{"formula": "PdAgZnIn", "sg": "F-43m", "xc": "DFT-HSE06", "lowest Γ-point phonon frequency excluding acoustic modes (imaginary reported as negative) [cm-1]": 97.21}
{"formula": "YRhIn2", "sg": "Cmcm", "case": "+1.6% biaxial strain in the (100) plane", "xc": "DFT-PBEsol", "lowest Γ-point phonon frequency excluding acoustic modes (imaginary reported as negative) [cm-1]": 81.47}
{"formula": "Ac1 K1 Se2", "sg": "R-3m, #166", "case": "-3% (0001) biaxial strain, out-of-plane dimension fixed", "xc": "DFT-r2SCAN", "lowest Γ-point phonon frequency excluding acoustic modes (imaginary reported as negative) [cm-1]": 95.14, "orientationally averaged electronic relative permittivity ε_r,∞": 4.624, "long-wavelength index of refraction (isotropic average)": 2.150, "birefringence (n_e − n_o)": -0.222}
{"formula": "Cd1 Mg5 S2 Se2 Te2", "sg": "P1, #1", "case": "in the Mg5ZnS2Se2Te2 lattice", "xc": "PET-OMAD-S (machine-learned potential)", "lowest Γ-point phonon frequency excluding acoustic modes (imaginary reported as negative) [cm-1]": 36.00}
{"formula": "Cd3 Sn1 Te4", "sg": "I-42m, #121", "case": "in the Zn3SnTe4 lattice", "xc": "DFT-PBEsol", "lowest Γ-point phonon frequency excluding acoustic modes (imaginary reported as negative) [cm-1]": -44.40}
{"formula": "Cu1 Rh1 Sc1 Zr1", "sg": "F-43m, #216", "case": "biaxial ε_∥ = +1.5%, (001) plane", "xc": "PET-OMAD-S (machine-learned potential)", "lowest Γ-point phonon frequency excluding acoustic modes (imaginary reported as negative) [cm-1]": 67.01}
{"formula": "S5 Ta2", "sg": "C2/m, #12", "xc": "MACE-MPA-0 (machine-learned potential)", "lowest Γ-point phonon frequency excluding acoustic modes (imaginary reported as negative) [cm-1]": -66.96}
{"formula": "Al1 Ga1 In2 Sb4", "sg": "Cm, #8", "xc": "DFT-r2SCAN", "lowest Γ-point phonon frequency excluding acoustic modes (imaginary reported as negative) [cm-1]": 39.19}
{"formula": "Ag1 Cl4 Mg1 Rb1", "sg": "I4mm, #107", "xc": "PET-OMat-S (machine-learned potential)", "lowest Γ-point phonon frequency excluding acoustic modes (imaginary reported as negative) [cm-1]": -70.12}
{"formula": "Au2 Ga1 Y2", "sg": "Cmmm, #65", "xc": "optPBE-vdW", "lowest Γ-point phonon frequency excluding acoustic modes (imaginary reported as negative) [cm-1]": 51.70}
{"formula": "Bi2 Se2 Te1", "sg": "Immm, #71", "xc": "rev-vdW-DF2", "lowest Γ-point phonon frequency excluding acoustic modes (imaginary reported as negative) [cm-1]": -37.01}
{"formula": "Pb4CdTe5", "sg": "I4/mmm", "xc": "MACE-MPA-0 (machine-learned potential)", "lowest Γ-point phonon frequency excluding acoustic modes (imaginary reported as negative) [cm-1]": -51.25}